First-principles data

monoclinic Ag₂CdSiTe₃S (#8)
functional: r²SCAN
lattice thermal conductivity in its best direction at 300 K by the Boltzmann equation in r2SCAN: 0.81 W/(m K)

tetragonal NaDyO₂ (#141), temperature: 300
functional: r²SCAN
lattice thermal conductivity in its best direction at 300 K by the Boltzmann equation in r2SCAN: 7.05 W/(m K)
mean lattice thermal conductivity with one isotope of each element at 300 K by the Boltzmann equation in r2SCAN: 6.64 W/(m K)
share of the heat-carrying phonons' scattering that is by four-phonon collisions in r2SCAN at 300 K: 25.2 %
free path beyond which half of the heat is carried at 300 K by the Boltzmann equation in r2SCAN: 87.3 nm
lattice thermal conductivity along a at 300 K by the Boltzmann equation in r2SCAN: 7.05 W/(m K)
lattice thermal conductivity along b at 300 K by the Boltzmann equation in r2SCAN: 7.05 W/(m K)